| Compound | Space group | Theory | Result |
|---|---|---|---|
| tetragonal TlPb2BrF4 | P4/mmm | r2SCAN shifted to the HSE06 gap | refractive index in the long-wavelength limit 1.97; high-frequency dielectric constant ε_∞ 3.87; real refractive index (589 nm) 2.03; birefringence in the long-wavelength limit 0.054; optical anisotropy Δn (589 nm) 0.063; Abbe number 21 |
| orthorhombic Sr2GeSbTe5 | Cmc21 | r2SCAN+rVV10 | N_4d(E_F) of Sr in states/(eV·Sr atom) 0.052; N_4s(E_F) of Ge in states/(eV·Ge atom) 0.34; N_4p(E_F) of Ge in states/(eV·Ge atom) 0.077; N_5s(E_F) of Sb in states/(eV·Sb atom) 0.016; N_5p(E_F) of Sb in states/(eV·Sb atom) 0.095; N_5s(E_F) of Te in states/(eV·Te atom) 0.008 |
| hexagonal YRh2Ga3 | P6/mmm | DFT (r2SCAN) | mean atoms-in-molecules (AIM) basin volume for Y 16.3 Å3; mean atoms-in-molecules (AIM) basin volume for Rh 19.2 Å3; mean atoms-in-molecules (AIM) basin volume for Ga 15.6 Å3 |
| Fe2CoGaN | P4/mmm | DFT (r2SCAN) | mean atoms-in-molecules (AIM) basin volume for Fe 10.4 Å3; mean atoms-in-molecules (AIM) basin volume for Co 10.8 Å3; mean atoms-in-molecules (AIM) basin volume for Ga 14.1 Å3; mean atoms-in-molecules (AIM) basin volume for N 8.0 Å3 |
| monoclinic CsIr(PO4)2 | C2/m | DFT (r2SCAN) | computed band-gap energy 0.40 eV |
| BaCu2Al9 | I41/amd | DFT (r2SCAN) | K_0 77 GPa |
| tetragonal RuRh4Pd | P4/mmm | DFT (r2SCAN) | N_4d(E_F) of Ru in states/(eV·Ru atom) 1.00; N_4d(E_F) of Rh in states/(eV·Rh atom) 1.40; N_4d(E_F) of Pd in states/(eV·Pd atom) 1.07 |
| triclinic Sr3SnN | P-1 | r2SCAN+rVV10 | E_hull 87 meV/atom; cohesive energy 3.56 eV/atom; ρ 4.42 g/cm3; formation energy with SOC -0.741 eV/atom |
| triclinic C30H28N2O4S4 | P-1 | r2SCAN+rVV10 shifted to the HSE06 gap | refractive index at 589 nm in a direction 54° from the b axis 1.59; RI at 589 nm (vibration direction 37° from a) 3.44; refractive index at 589 nm in a direction 41° from the b axis 2.14 |
| MnCoRh2 | P4/mmm | DFT (r2SCAN) | density of states at the Fermi energy 0.62 per eV per atom |
| triclinic Hf2ON2 | P1 | DFT (r2SCAN) | rigidity modulus 108 GPa; Young's modulus E 279 GPa; lateral contraction ratio ν 0.29; ρ 10.5 g/cm3; incompressibility K 225 GPa; universal anisotropy 0.02 |
| SrAu6Ge2 | C2/m | DFT (r2SCAN) | density of states at the Fermi level with spin-orbit coupling 0.31 per eV per atom |
| rhombohedral NiIr | R-3m | DFT (r2SCAN) | unscreened intraband plasma energy 7.30 eV; smallest eigenvalue of the unscreened plasma frequency tensor 6.10 eV; lowest plasmon energy ħω_pl 16.50 eV; −Re(ε)/Im(ε) at a wavelength of 633 nm 0.58; solar absorptivity of the opaque material 25 %; luminous transmittance T_lum for a 10 nm thin film 15 % |
| monoclinic Y5Zn2 | C2/c | DFT (r2SCAN) | Y–Zn nearest-neighbor distance 2.85 Å |
| RhPd3 | Pm-3m | DFT (r2SCAN) | per-atom electron population of the occupied Rh(4d) states 8.2; band center ε_4d − E_F of occupied Rh states -2.31 eV; per-atom electron population of the occupied Pd(4d) states 9.2; band center ε_4d − E_F of occupied Pd states -2.87 eV |
| orthorhombic Ti3FeN | Cmcm | DFT (r2SCAN) | Ti–N nearest-neighbor distance 2.09 Å; Ti–Fe nearest-neighbor distance 2.43 Å |